Calculated properties

monoclinic hafnium(IV) oxide, S at the O position (S_{O}), 3-coordinate O site, mean O–Hf bond length 2.08 Å, spin-only moments 0 μB (charge +6) and 1 μB (charge +5), charge +6 in a higher-lying local minimum | HISS (remark: it has rearranged away from the named sites; the same atoms are lower as another defect; one charge is never the lowest (negative U); an unsure charge correction; the host also self-traps holes; such values missed their lab check) | optical ionization energy (vertical) for hole detrapping from charge +6: 4.51 eV
beta-Si3N4 in P63/m, interstitial Si, net spin 0 μB at charge -2 and 1 μB at charge -3 | r²SCAN (remark: a lower electronic state was found; such energies were too low in their lab check) | E_opt (vertical), electron photoionization to the conduction band from charge -3: 2.12 eV | vertical transition energy for radiative hole capture, initial charge state -3: 2.87 eV